Calculated properties

silicon-rich a-SiN:H ([H] = 13 at.%, cell composition Si52N56H16), reaction Si-N + HBr → Si-Br + H-N of one molecule with one Si-N bond, attack at Si bearing 1 H and 3 N, one 1.75 Å bond chosen as representative, leaving N attached to 3 Si with its other bonds 108° and 133° from it by PBE0-D3(BJ) on r²SCAN+rVV10 geometries (remark: not checked against measurements; the glass is a bond-switching model) -> ΔE(free molecule + empty glass → pre-reaction complex) 1.43 eV